First-principles data

## HCHO on N(CH3)2-precovered Mo(110) (4.5 N(CH3)2/nm²), 1.12 nm² surface supercell
rev-vdW-DF2 results
remark: this method missed its lab check on clean surfaces; the layer rearranges into a higher form than its reference, and a lower one may exist
binding energy to the surface (negative if bound): -1.88 eV
coverage-induced change in adsorption energy from the clean surface (positive if weaker): 0.51 eV

## N2O on CH2CHCH2-precovered Ru(0001) (2.9 CH2CHCH2/nm²), 1.02 nm² surface supercell
optB88-vdW//rev-vdW-DF2 results
remark: the same calculation in rev-vdW-DF2 missed its lab check on clean surfaces
binding energy to the surface (negative if bound): -1.52 eV

## CH3CH2I on Rh(111) with 1.3 hfac nm⁻² preadsorbed, 1.57 nm² cell, hfac: hexafluoroacetylacetonate
RPBE//rev-vdW-DF2 results
remark: the same calculation in rev-vdW-DF2 missed its lab check on clean surfaces
binding energy to the surface (negative if bound): -0.39 eV

## Ir(C2H4)2(acac) on Ir(211) with 7.7 NH nm⁻² preadsorbed, 1.82 nm² cell, acac: acetylacetonate
RPBE//rev-vdW-DF2 results
remark: the same calculation in rev-vdW-DF2 missed its lab check on clean surfaces
binding energy to the surface (negative if bound): 0.49 eV

## NiI2 adspecies on the Al termination of NiAl(100)
RPBE//rev-vdW-DF2 results
remark: the same calculation in rev-vdW-DF2 missed its lab check
binding energy to the surface (negative if bound): -4.28 eV
formation energy relative to Ni(s), HI(g) and H2(g): -3.89 eV